Computed values

- rhombohedral Zn3P2O8 (No. 166): GGA-PBEsol ρ_calc 4.97 g/cm³, E_hull (compound itself excluded from the hull) 110 meV/atom [lab value: Zn3P2O8 (monoclinic): density = 4 g/cm³ (288 K)]
- rhombohedral Ga2MgSe4 (No. 166): r2SCAN+rVV10 ρ_calc 4.74 g/cm³, E_hull (compound itself excluded from the hull) 11 meV/atom, cohesive energy 3.58 eV atom⁻¹
- cubic Al2NiO4 (No. 227), temperature: 300: Boltzmann equation in PET-OMat, on a structure that the potential relaxed and DFT didn't average lattice thermal conductivity at 300 K from the Boltzmann transport equation with a machine-learned potential 15.76 W/m·K, largest principal value of the lattice thermal conductivity tensor at 300 K (machine learning interatomic potential, phonon BTE) 15.76 W/m·K, LTC in the most thermally resistive direction at 300 K from the phonon Boltzmann equation with MLIP force constants 15.76 W/m·K, anisotropy factor κ_lat(max)/κ_lat(min) at T = 300 K from the BTE with MLIP force constants 1.00, isotropic average of κ_l at 300 K in the absence of isotopic disorder (MLFF-based Boltzmann transport calculation) 16.21 W/m·K, mean ratio of phonon linewidth to phonon frequency at 300 K from the Boltzmann equation with MLIP force constants 1.10 %
- HfTiN2 (P63/mmc), (10-12) surface: r²SCAN γ_surf 1.94 J/m²
- tetragonal Ta13Zn14S15 (No. 115), wavelength: 555, thickness: 200: r²SCAN minimum ħω_p over polarizations 0.00 eV, ratio of the two largest principal plasma energies (smaller/larger) 1, optical reflectivity at a wavelength of 555 nm 30 %, plasmonic quality factor −ε_1/ε_2 at 555 nm 0.00, L* 62, a* (CIE 1976 L*a*b*) -3
- orthorhombic ZnCs2Te2 (No. 72): r2SCAN+rVV10 ρ_calc 4.65 g/cm³, E_hull (compound itself excluded from the hull) -49 meV/atom, cohesive energy 2.73 eV atom⁻¹
- rhombohedral YTlTe2 (No. 166), carriers: electrons: PBEsol, with the gap widened to HSE06's high-frequency dielectric constant with the band gap corrected to the HSE06 value 9.1, static permittivity ε_s (HSE06-corrected band gap) 22.5
- tetragonal NbTi3C2N2 (No. 123), spin-orbit: if heavy: r2SCAN with the coupling to phonons Sommerfeld coefficient γ (r2SCAN, SOC-corrected where applicable) 11.12 mJ/(mol K²)
- Mg3Al2N4 (C2/c): r2SCAN+rVV10 shear modulus G 91 GPa, E 225 GPa
- NaBi3S5 (C2/c): r2SCAN+rVV10 formation energy per atom -0.62 eV atom⁻¹
- tetragonal Ga7Fe16Hf6 (No. 139): r²SCAN computed energy gap 0.00 eV
- LiGaGe6 (P61): r2SCAN+rVV10 formation energy per atom -0.06 eV atom⁻¹